Relaxed structures from a DFT study of interstitial C near the interface of amorphous Al2O3 on amorphous InGaZn4O7

They can include metastable forms and reference structures, such as a clean host or a free molecule. Learned potentials proposed many of the starting structures, and made any amorphous part.

A periodic cell (Al52CGa11In11O155Zn44, charge +4), relaxed in r2SCAN:
274
Lattice="11 0 0 0 11 0 0 0 25.5228" pbc="T T T"
O 0.331 6.123 0.004
Zn 0.576 1.456 0.088
O 5.539 3.958 0.079
O 8.334 7.569 0.099
Zn 10.243 7.722 0.062
Ga 6.609 0.422 0.449
Al 10.612 4.564 0.406
Zn 5.097 8.467 0.409
In 7.319 5.593 0.491
Zn 2.128 7.026 0.604
O 6.965 9.65 0.646
O 3.258 8.828 0.814
Zn 8.598 2.249 1.393
O 3.027 5.508 1.46
O 5.974 6.97 1.494
O 3.874 1.868 1.603
O 10.37 1.397 1.704
Zn 10.87 10.406 1.705
O 7.692 3.937 1.996
O 6.687 1.287 2.106
In 5.592 3.12 2.081
In 7.778 8.207 2.08
O 10.806 4.319 2.197
O 1.275 7.45 2.409
Zn 4.443 6.298 2.537
Zn 1.409 5.46 2.644
O 9.043 6.621 2.643
Zn 2.784 8.953 2.735
O 9.571 9.387 2.769
O 1.553 10.578 2.817
Ga 2.928 0.904 2.871
Zn 0.163 2.446 3.22
Zn 6.063 10.883 3.321
Zn 10.606 7.698 3.358
O 4.797 4.545 3.494
O 4.136 10.602 3.461
In 9.008 4.76 3.593
O 6.952 9.176 3.661
O 2.028 2.255 3.776
O 3.939 7.693 3.827
Ga 8.82 10.152 4.322
O 1.939 5.321 4.561
O 4.814 2.025 4.682
O 10.245 0.287 4.836
O 7.444 0.386 4.755
O 10.25 3.296 4.832
In 3.284 3.586 4.834
Zn 6.001 5.288 4.807
Zn 5.473 8.47 4.778
Zn 0.969 10.421 4.751
O 7.473 4.103 4.9
O 0.767 8.405 4.946
Zn 2.426 7.252 5
In 6.792 2.258 5.332
O 9.649 6.187 5.282
Zn 4.213 0.231 5.38
O 6.466 6.923 5.586
O 8.811 8.983 5.832
In 0.314 4.824 5.852
Ga 8.2 7.179 6.014
O 2.376 0.095 6.058
Zn 9.743 1.674 6.074
O 5.376 9.877 6.167
O 4.736 4.549 6.512
O 1.909 3.529 6.672
In 10.66 8.134 6.71
Zn 7.272 10.605 6.685
O 3.162 7.601 6.826
O 7.913 1.651 7.013
Zn 1.696 1.573 7.08
O 4.952 2.471 7.294
Zn 2.66 9.524 7.289
C 5.304 3.689 7.357
O 0.466 6.237 7.424
Zn 4.426 6.257 7.563
O 10.838 1.576 7.728
O 8.794 7.238 7.833
O 0.812 9.35 7.867
Zn 5.373 9.011 7.975
O 6.235 4.084 8.126
Zn 2.031 6.898 8.332
Ga 2.203 3.854 8.545
O 5.772 7.131 8.538
O 7.015 9.959 8.486
Zn 7.266 2.308 8.699
O 3.906 10.21 8.697
Zn 4.266 1.14 8.776
Zn 7.405 5.902 8.847
Zn 0.229 10.923 8.802
O 2.594 2.087 8.939
Zn 10.153 2.939 8.916
O 3.262 5.274 8.946
Zn 10.248 5.835 9.004
O 8.787 4.519 9.179
O 0.592 4.17 9.44
In 8.413 8.755 9.438
O 9.71 10.306 9.842
O 5.865 1.544 9.875
O 2.489 7.68 9.959
O 8.725 2.158 10.097
O 10.499 7.232 10.305
O 1.346 0.083 10.431
O 7.614 7.144 10.477
Zn 5.635 7.312 10.495
In 2.916 9.622 10.626
Zn 5.712 10.564 10.613
Ga 8.713 0.506 10.913
Ga 8.458 3.794 11.121
Zn 3.502 5.327 11.052
Ga 1.119 7.352 11.151
O 4.835 8.893 11.236
In 2.279 1.802 11.258
Ga 5.469 2.686 11.293
O 3.773 3.383 11.309
O 6.654 4.098 11.254
O 7.421 10.306 11.336
O 3.972 0.347 11.46
Zn 0.498 4.509 11.457
Zn 10.931 10.145 11.613
O 9.648 5.026 11.815
Zn 9.04 7.008 11.816
O 4.969 6.211 11.979
O 0.598 2.729 12.105
O 1.778 5.854 12.079
O 1.309 8.902 12.1
O 9.784 0.476 12.377
O 9.488 8.69 12.707
O 8.402 2.706 12.835
Zn 6.488 5.365 12.821
Zn 4.777 7.912 13.02
O 5.638 1.784 13.053
Zn 7.907 9.702 13.14
Al 4.231 0.581 13.202
Ga 10.149 2.123 13.22
O 2.944 1.703 13.428
O 8.016 6.307 13.622
Zn 9.701 5.398 13.836
Zn 0.052 8.585 13.791
Zn 4.251 3.3 13.936
O 3.069 7.607 13.917
Ga 7.11 2.471 14.13
Al 2.098 6.124 14.082
O 6.374 8.444 14.081
Zn 1.52 2.745 14.219
O 2.665 4.427 14.232
O 4.241 10.135 14.24
O 0.309 6.673 14.305
O 10.416 3.779 14.426
O 6.167 4.106 14.369
O 0.162 1.363 14.517
O 7.176 10.781 14.582
O 1.235 9.739 14.801
Al 2.868 9.066 14.901
Al 7.596 7.437 14.968
Al 5.776 9.846 15.255
Al 0.321 0.049 15.586
O 7.794 1.958 15.769
O 9.085 7.847 15.831
O 4.17 2.858 15.871
O 9.672 10.441 15.946
Al 8.107 0.239 15.999
Al 6.057 4.934 16.012
Al 10.691 3.758 16.149
O 4.387 5.457 16.074
O 1.971 6.058 16.064
Al 0.311 6.71 16.145
Al 2.976 4.269 16.157
O 6.739 6.535 16.166
O 1.411 3.237 16.287
O 3.244 8.646 16.534
O 5.28 0.156 16.554
O 10.193 5.441 16.662
O 6.469 8.988 16.677
O 7.457 4.258 16.957
Al 9.751 8.986 16.974
O 0.842 0.526 17.118
Al 4.715 1.747 17.084
O 0.379 8.248 17.06
O 9.781 2.885 17.306
Al 3.469 6.318 17.434
Al 7.897 2.575 17.538
Al 1.544 1.99 17.605
Al 8.648 5.394 17.621
O 7.699 0.121 17.745
Al 6.394 7.505 17.77
Al 2.01 8.715 17.778
O 3.212 1.527 18.005
O 3.046 4.597 17.963
Al 6.063 10.278 17.969
O 6.049 2.457 18.097
O 5.009 6.534 18.389
O 7.762 6.625 18.542
O 2.431 7.219 18.579
O 9.451 9.465 18.67
O 2.22 10.043 18.883
O 1.013 2.931 18.996
O 5.896 8.836 19.034
O 8.681 1.951 19.165
Al 10.125 3.081 19.168
O 9.166 4.62 19.17
O 5.09 0.178 19.323
Al 8.9 0.178 19.255
Al 3.315 0.355 19.311
Al 2.455 4.154 19.552
Al 5.69 3.084 19.704
O 1.079 5.34 20.043
Al 5.148 5.916 20.035
O 3.899 3.057 20.133
O 6.414 4.679 20.056
Al 9.964 8.539 20.077
Al 8.114 5.66 20.173
O 0.688 8.426 20.181
O 10.656 0.266 20.297
Al 1.974 6.997 20.302
Al 1.165 10.151 20.417
O 9.265 7.043 20.489
Al 4.971 8.638 20.537
O 3.521 5.571 20.601
O 7.746 10.758 20.583
Al 6.096 0.313 20.852
O 2.424 0.403 20.857
O 10.436 3.06 21.016
O 3.254 8.339 20.978
O 5.895 2.039 21.144
O 5.81 7.152 21.134
Al 0.479 4.43 21.401
Al 10.7 1.445 21.699
O 9.549 9.189 21.716
O 5.263 9.964 21.654
Al 4.248 2.562 21.837
O 2.09 3.806 21.989
O 8.345 5.562 22.045
O 1.768 6.677 22.144
Al 8.995 7.296 22.219
Al 8.356 10.43 22.268
Al 3.23 5.342 22.451
O 0.925 10.063 22.486
Al 2.306 0.307 22.644
O 9.214 1.063 22.573
O 3.929 1.126 22.833
O 4.635 4.05 22.759
Al 2.911 8.064 22.762
O 7.57 8.007 22.929
O 6.814 0.262 23.036
O 1.027 1.631 22.966
O 10.758 4.873 22.976
Al 5.916 7.225 23
O 4.159 6.823 23.122
Al 8.954 4.553 23.316
O 7.537 3.352 23.355
O 10.376 7.502 23.422
Al 10.555 9.329 23.363
Al 5.026 10.512 23.385
Al 7.863 1.633 23.543
O 3.24 9.801 23.515
Al 1.6 3.309 23.717
Al 0.841 6.339 23.707
Al 6.002 4.193 23.842
O 8.939 9.893 23.994
O 2.245 5.101 24.056
O 6.474 5.855 24.056
O 5.713 8.815 24.125
O 1.888 7.851 24.308
Al 7.588 8.85 24.544
O 2.975 2.766 24.717
O 5.011 0.369 25.069
O 0.363 3.237 25.069
O 9.034 4.717 25.11
Al 2.13 9.52 25.061
O 7.943 1.462 25.278
O 2.126 0.311 25.427
Al 3.584 1.341 25.439
O 0.248 9.471 25.407
Zn 3.518 4.445 25.473

A periodic cell (Al52CGa11In11O155Zn44, charge +4), relaxed in HSE06:
274
Lattice="11 0 0 0 11 0 0 0 25.5228" pbc="T T T"
Zn 0.574 1.461 0.032
Zn 10.244 7.729 0.027
O 5.543 3.962 0.059
O 8.335 7.575 0.096
Ga 6.609 0.421 0.429
Al 10.617 4.577 0.383
Zn 5.101 8.467 0.398
In 7.323 5.6 0.469
Zn 2.126 7.034 0.588
O 6.962 9.65 0.634
O 3.257 8.831 0.792
Zn 8.607 2.254 1.357
O 3.038 5.519 1.437
O 5.988 6.966 1.48
O 3.89 1.86 1.572
O 10.388 1.408 1.671
Zn 10.877 10.421 1.704
In 5.606 3.126 2.04
O 7.702 3.948 1.961
O 6.685 1.296 2.081
In 7.784 8.206 2.068
O 10.812 4.334 2.172
O 1.276 7.447 2.393
Zn 4.454 6.29 2.528
Zn 1.429 5.464 2.63
O 9.036 6.632 2.66
Zn 2.784 8.948 2.715
Ga 2.944 0.906 2.845
O 9.573 9.393 2.752
O 1.569 10.583 2.811
Zn 0.186 2.473 3.185
Zn 10.613 7.711 3.342
Zn 6.075 10.891 3.308
O 4.81 4.522 3.473
O 4.149 10.622 3.455
In 9.018 4.761 3.57
O 6.966 9.184 3.639
O 2.053 2.266 3.743
O 3.946 7.694 3.814
Ga 8.822 10.134 4.315
O 1.956 5.306 4.552
O 7.455 0.384 4.748
O 4.816 2.026 4.723
Zn 0.973 10.419 4.748
O 10.24 0.262 4.844
O 10.268 3.296 4.808
In 3.294 3.577 4.82
O 7.484 4.067 4.843
Zn 6.015 5.254 4.808
Zn 5.497 8.46 4.766
O 0.787 8.394 4.935
Zn 2.45 7.243 5.005
In 6.795 2.249 5.314
O 9.658 6.142 5.275
Zn 4.199 0.22 5.377
O 6.497 6.904 5.545
In 0.329 4.816 5.831
O 8.848 8.935 5.792
Ga 8.223 7.153 5.987
O 2.369 0.095 6.067
Zn 9.743 1.665 6.063
O 5.374 9.867 6.156
O 4.742 4.548 6.51
O 1.906 3.533 6.67
In 10.677 8.117 6.682
Zn 7.245 10.625 6.673
O 3.158 7.595 6.84
O 7.887 1.658 7.003
Zn 1.685 1.58 7.085
O 4.913 2.489 7.323
Zn 2.644 9.525 7.306
C 5.292 3.69 7.358
O 0.459 6.226 7.407
Zn 4.412 6.244 7.594
O 10.824 1.569 7.729
O 8.799 7.227 7.812
O 0.785 9.346 7.848
Zn 5.371 9.018 7.976
O 6.233 4.076 8.11
Zn 2.015 6.894 8.336
Ga 2.186 3.85 8.548
O 5.768 7.13 8.545
O 7.03 9.943 8.457
Zn 7.243 2.306 8.704
O 3.901 10.21 8.708
Zn 4.241 1.147 8.801
Zn 7.407 5.911 8.847
Zn 0.211 10.908 8.811
O 2.567 2.089 8.948
Zn 10.144 2.929 8.93
O 3.238 5.269 8.956
Zn 10.248 5.826 9.001
O 8.774 4.52 9.2
O 0.577 4.166 9.441
In 8.42 8.745 9.38
O 9.688 10.287 9.848
O 5.843 1.539 9.892
O 2.469 7.701 9.953
O 8.707 2.155 10.102
O 10.52 7.2 10.322
O 1.348 0.077 10.435
O 7.628 7.178 10.463
Zn 5.648 7.33 10.505
In 2.907 9.622 10.634
Zn 5.692 10.575 10.67
Ga 8.71 0.504 10.92
Ga 8.449 3.79 11.131
Zn 3.506 5.303 11.087
Ga 1.134 7.345 11.165
O 4.817 8.895 11.246
In 2.268 1.79 11.281
Ga 5.46 2.671 11.317
O 3.765 3.359 11.308
O 6.649 4.075 11.287
O 7.401 10.354 11.377
O 3.948 0.342 11.495
Zn 0.482 4.514 11.463
Zn 10.917 10.119 11.607
O 9.633 5.019 11.834
Zn 9.044 7.02 11.81
O 4.981 6.216 11.98
O 0.609 2.737 12.122
O 1.782 5.848 12.09
O 1.309 8.896 12.108
O 9.81 0.491 12.354
O 9.496 8.697 12.717
Zn 6.488 5.359 12.842
O 8.407 2.699 12.858
Zn 4.765 7.911 13.031
O 5.628 1.782 13.078
Zn 7.903 9.697 13.149
Al 4.217 0.584 13.232
Ga 10.156 2.118 13.224
O 2.943 1.712 13.455
O 8.013 6.317 13.635
Zn 0.061 8.58 13.806
Zn 9.694 5.399 13.854
O 3.063 7.611 13.94
Zn 4.249 3.287 13.981
Ga 7.112 2.47 14.147
Al 2.099 6.125 14.112
O 6.367 8.445 14.094
Zn 1.511 2.757 14.236
O 2.673 4.435 14.257
O 0.314 6.673 14.327
O 4.236 10.138 14.265
O 10.428 3.784 14.44
O 6.166 4.101 14.389
O 0.154 1.366 14.53
O 7.181 10.772 14.606
O 1.233 9.748 14.821
Al 2.861 9.069 14.924
Al 7.586 7.441 14.984
Al 5.776 9.846 15.268
Al 0.32 0.059 15.603
O 7.787 1.95 15.789
O 9.069 7.862 15.842
O 4.176 2.865 15.91
Al 8.1 0.234 16.021
Al 6.052 4.932 16.028
O 9.673 10.452 15.969
O 4.386 5.462 16.091
O 1.971 6.06 16.083
Al 10.696 3.768 16.16
Al 2.979 4.274 16.178
O 6.738 6.53 16.179
Al 0.315 6.71 16.162
O 1.414 3.246 16.303
O 5.282 0.157 16.569
O 3.231 8.642 16.552
O 10.187 5.449 16.669
O 6.451 8.979 16.687
O 7.45 4.257 16.967
Al 9.749 8.99 16.981
O 0.846 0.545 17.127
Al 4.721 1.743 17.112
O 0.372 8.245 17.07
O 9.777 2.909 17.314
Al 3.465 6.323 17.445
Al 7.9 2.581 17.546
Al 1.551 2.001 17.618
Al 8.645 5.386 17.63
O 7.696 0.101 17.76
Al 6.391 7.502 17.779
Al 1.999 8.713 17.792
O 3.213 1.525 18.022
O 3.048 4.604 17.977
Al 6.06 10.271 17.977
O 6.056 2.455 18.118
O 5.003 6.542 18.399
O 7.756 6.615 18.547
O 2.424 7.218 18.586
O 9.458 9.466 18.677
O 2.21 10.042 18.89
O 1.012 2.941 19.004
O 5.902 8.833 19.043
O 8.694 1.941 19.153
Al 10.125 3.082 19.169
O 9.16 4.618 19.18
O 5.084 0.17 19.328
Al 8.899 0.172 19.256
Al 3.311 0.345 19.317
Al 2.458 4.162 19.562
Al 5.686 3.088 19.716
O 1.083 5.342 20.048
Al 5.147 5.92 20.038
O 3.899 3.065 20.139
O 6.409 4.683 20.063
Al 9.968 8.544 20.08
Al 8.112 5.667 20.173
O 0.69 8.429 20.189
O 10.655 0.264 20.301
Al 1.977 6.997 20.306
Al 1.161 10.153 20.425
O 9.258 7.054 20.485
Al 4.974 8.637 20.537
O 3.523 5.572 20.603
O 7.746 10.763 20.584
Al 6.096 0.313 20.855
O 2.421 0.401 20.859
O 10.436 3.056 21.015
O 3.261 8.335 20.975
O 5.885 2.037 21.148
O 5.811 7.154 21.135
Al 0.481 4.424 21.394
Al 10.701 1.442 21.695
O 9.547 9.192 21.715
O 5.263 9.965 21.651
Al 4.239 2.564 21.837
O 2.092 3.805 21.98
O 8.349 5.57 22.038
O 1.775 6.679 22.138
Al 8.994 7.303 22.212
Al 8.359 10.434 22.265
Al 3.229 5.344 22.444
O 0.919 10.077 22.485
Al 2.301 0.31 22.645
O 9.216 1.063 22.57
O 3.92 1.131 22.837
O 4.633 4.048 22.759
Al 2.919 8.061 22.754
O 7.571 8.005 22.927
O 6.815 0.264 23.021
O 1.023 1.637 22.963
O 10.76 4.88 22.96
Al 5.918 7.226 22.994
O 4.164 6.821 23.118
O 7.545 3.358 23.345
Al 8.959 4.562 23.304
O 10.379 7.508 23.407
Al 10.555 9.333 23.357
Al 5.024 10.508 23.376
Al 7.859 1.636 23.523
O 3.241 9.799 23.498
Al 1.599 3.321 23.705
Al 0.844 6.341 23.691
Al 6.009 4.197 23.827
O 2.245 5.105 24.041
O 6.477 5.856 24.046
O 8.937 9.892 23.986
O 5.715 8.814 24.113
O 1.889 7.854 24.29
Al 7.587 8.85 24.535
O 2.96 2.769 24.714
O 0.357 3.252 25.044
Al 2.129 9.523 25.039
O 5.015 0.367 25.05
O 9.038 4.732 25.094
O 7.934 1.463 25.255
O 2.129 0.312 25.394
Al 3.587 1.339 25.407
O 0.25 9.48 25.384
Zn 3.522 4.447 25.454
O 0.333 6.131 25.506

A periodic cell (Al52CGa11In11O155Zn44, charge +4), relaxed in HSE06:
274
Lattice="11 0 0 0 11 0 0 0 25.5228" pbc="T T T"
O 2.145 0.243 0.091
Zn 0.427 1.158 0.095
Al 3.558 1.281 0.073
Zn 3.516 4.216 0.093
O 5.459 3.781 0.181
Al 10.546 4.49 0.245
O 8.56 7.788 0.221
Zn 10.548 7.886 0.388
Zn 5.12 8.823 0.396
Ga 6.606 0.506 0.479
In 7.494 5.866 0.61
O 7 9.746 0.616
O 3.226 8.761 0.682
O 3.027 5.689 1.215
O 5.933 7.271 1.332
Zn 8.604 2.2 1.423
O 3.906 1.805 1.747
O 10.37 1.399 1.804
O 10.71 4.414 2.035
Zn 1.212 5.801 1.994
O 6.803 1.283 2.141
O 7.696 3.821 2.053
O 0.632 7.668 2.134
In 7.682 8.422 2.128
In 5.688 3.129 2.268
Zn 4.448 6.506 2.258
Zn 2.276 8.757 2.398
O 8.268 6.466 2.539
Ga 3.031 0.784 3.035
Zn 0.233 2.775 2.963
Zn 10.717 10.874 2.966
O 1.696 10.488 3.095
O 9.433 9.371 3.204
O 4.84 4.892 3.285
O 3.693 7.824 3.505
In 8.771 4.737 3.563
O 2.018 2.248 3.737
Zn 10.457 7.692 3.655
Zn 6.3 0.439 3.775
O 6.793 9.38 3.784
O 4.427 10.883 3.864
O 1.796 5.281 4.082
O 5.215 2.578 4.439
In 3.321 3.77 4.353
Zn 4.997 8.874 4.477
O 10.068 3.312 4.607
Zn 5.806 5.733 4.721
Zn 2.45 7.037 4.715
Ga 8.407 9.73 4.729
O 9.694 6.24 4.847
O 10.721 0.477 4.895
O 0.922 8.197 4.981
O 7.78 0.388 5.23
Zn 1.224 10.117 5.232
O 7.398 4.738 5.316
In 0.272 4.849 5.503
Zn 1.164 1.664 5.612
Zn 9.348 1.674 5.646
O 6.416 7.288 5.631
Zn 4.322 0.303 5.766
Ga 8.182 6.781 5.942
O 9.012 8.591 6.024
O 4.279 4.685 6.094
O 2.467 0.344 6.18
In 6.301 3.136 6.222
O 1.686 3.458 6.274
O 4.42 9.305 6.32
O 3.233 6.596 6.513
In 10.913 7.935 6.811
C 3.6 5.442 6.877
O 5.46 1.294 6.974
Zn 7.163 0.258 7.164
O 8.105 2.137 7.218
O 0.202 5.985 7.21
Zn 5.798 8.357 7.292
O 0.866 9.611 7.367
Zn 2.847 9.722 7.518
O 0.044 1.687 7.627
O 8.405 6.725 7.776
Ga 1.369 3 8.036
O 3.312 5.098 8.08
O 5.945 3.972 8.22
O 6.961 9.684 8.267
Zn 4.319 1.121 8.531
Zn 9.643 2.748 8.55
Zn 0.243 10.978 8.571
Zn 10.006 5.598 8.739
O 5.45 6.976 8.702
Zn 7.028 5.637 8.784
Zn 3.582 7.005 8.757
O 2.835 2.361 8.954
Zn 7.099 2.618 8.994
O 4.012 10.316 9.012
In 8.503 8.476 9.124
Zn 4.285 3.769 9.201
O 0.236 3.909 9.153
O 8.524 4.384 9.31
O 2.275 8.14 9.289
O 9.634 10.211 9.56
O 10.358 7.27 9.773
O 5.765 1.491 9.945
Zn 5.741 10.254 10.121
O 8.66 2.054 10.173
O 1.289 0.097 10.255
O 7.603 7.128 10.428
Ga 1.067 7.333 10.441
Zn 5.72 7.342 10.648
Ga 8.635 0.325 10.736
In 2.897 9.689 10.732
In 2.281 1.803 11.018
O 1.833 5.774 11.012
Zn 0.48 4.42 11.058
O 3.919 3.399 11.15
Ga 8.508 3.746 11.17
O 4.739 8.862 11.314
Zn 10.86 9.983 11.3
O 7.288 10.266 11.263
Ga 5.535 2.476 11.486
O 6.694 3.928 11.45
O 9.736 5.049 11.74
Zn 9.021 6.981 11.733
O 1.247 8.676 11.731
O 3.632 0.422 11.787
O 0.727 2.736 12.022
Zn 3.418 5.205 11.969
O 5.064 6.208 12.143
O 9.788 0.342 12.162
O 9.563 8.642 12.568
Zn 6.596 5.327 12.897
Ga 10.265 1.902 12.99
O 8.609 2.753 12.96
Zn 7.925 9.648 13.041
Zn 4.838 7.953 13.104
O 5.74 1.667 13.171
Al 4.187 0.656 13.427
Zn 0.268 8.516 13.521
Zn 9.872 5.337 13.739
O 8.152 6.251 13.662
O 2.79 4.696 13.802
O 3.184 1.926 13.993
O 3.115 7.648 13.991
Zn 1.522 2.908 14.104
O 6.49 8.417 14.109
Ga 7.224 2.462 14.169
Zn 4.335 3.429 14.24
O 0.459 6.735 14.32
O 0.236 1.343 14.37
O 6.22 4.08 14.422
O 4.307 10.129 14.368
O 10.813 3.928 14.485
Al 2.251 6.217 14.517
O 7.31 10.734 14.596
O 1.32 9.736 14.672
Al 7.66 7.349 15.011
Al 2.926 9.089 14.999
Al 5.901 9.844 15.271
Al 0.396 0.041 15.467
O 7.865 1.949 15.823
O 9.152 7.801 15.892
O 9.758 10.458 15.935
Al 8.188 0.24 16.018
Al 5.977 4.844 16.11
O 4.278 5.566 16.06
Al 0.171 6.813 16.121
O 4.589 3.159 16.239
Al 10.897 3.888 16.21
O 1.867 6.01 16.241
O 6.713 6.47 16.178
O 1.637 3.261 16.321
Al 3.129 4.231 16.547
O 5.404 0.181 16.579
O 3.199 8.496 16.614
O 10.191 5.485 16.707
O 6.456 8.942 16.712
O 0.999 0.513 16.966
O 7.465 4.24 16.989
Al 9.777 9.031 16.985
O 0.396 8.309 17.055
Al 4.91 1.733 17.245
O 9.933 2.957 17.277
Al 3.46 6.478 17.482
Al 1.63 1.944 17.588
Al 8.02 2.609 17.563
Al 8.654 5.377 17.636
O 7.781 0.025 17.746
Al 6.413 7.481 17.802
Al 1.955 8.711 17.866
O 3.312 1.538 17.998
Al 6.137 10.247 18.009
O 3.161 4.717 18.187
O 6.226 2.41 18.253
O 5.013 6.564 18.439
O 7.776 6.604 18.556
O 2.411 7.237 18.663
O 9.496 9.445 18.684
O 2.228 10.078 18.884
O 1.112 2.901 18.976
O 8.842 1.906 19.076
Al 10.231 3.086 19.146
O 5.941 8.82 19.09
O 9.158 4.569 19.171
O 5.135 0.19 19.316
Al 8.962 0.15 19.259
Al 3.359 0.358 19.321
Al 2.495 4.131 19.697
Al 5.755 3.114 19.782
O 6.417 4.726 20.084
O 1.082 5.295 20.083
Al 5.133 5.936 20.1
O 0.7 8.411 20.144
Al 9.975 8.508 20.087
O 3.957 3.055 20.206
Al 8.134 5.636 20.181
O 10.677 0.253 20.296
Al 1.945 6.958 20.346
Al 1.18 10.139 20.446
O 9.29 7.005 20.494
Al 4.988 8.643 20.584
O 7.769 10.802 20.562
O 3.534 5.556 20.71
O 2.452 0.418 20.832
Al 6.128 0.34 20.887
O 10.502 3.045 20.979
O 3.258 8.323 20.988
O 5.959 2.069 21.192
O 5.743 7.157 21.259
Al 0.466 4.429 21.462
O 5.249 10.002 21.641
Al 10.72 1.44 21.679
O 9.506 9.181 21.678
Al 4.335 2.575 21.909
O 2.068 3.782 22.038
O 8.301 5.552 22.028
O 1.758 6.623 22.163
Al 8.99 7.285 22.222
Al 8.401 10.494 22.239
O 0.981 9.982 22.359
O 9.212 1.138 22.538
Al 3.191 5.299 22.52
Al 2.345 0.286 22.598
Al 2.816 8.124 22.712
O 3.966 1.117 22.818
O 1.045 1.551 22.945
O 4.635 4.059 22.87
O 6.809 0.31 22.981
O 10.692 4.828 23.009
Al 5.915 7.241 23.128
O 7.602 7.887 23.066
Al 8.863 4.565 23.321
O 4.088 6.875 23.315
O 10.378 7.484 23.333
O 7.471 3.366 23.379
Al 10.587 9.298 23.364
Al 5.041 10.55 23.379
Al 7.854 1.659 23.533
O 3.222 9.831 23.508
Al 0.747 6.34 23.735
Al 1.567 3.196 23.763
O 8.935 9.954 23.9
Al 5.98 4.183 24.031
O 2.234 5.062 24.103
O 5.75 8.9 24.085
O 6.404 5.863 24.242
O 1.822 7.864 24.224
Al 7.7 8.889 24.57
O 2.915 2.646 24.779
Al 2.07 9.53 25.017
O 4.997 0.358 25.118
O 0.276 3.054 25.054
O 8.934 4.718 25.094
O 0.253 9.6 25.067
Zn 3.133 6.822 25.18
O 7.955 1.48 25.262
O 0.272 6.056 25.483
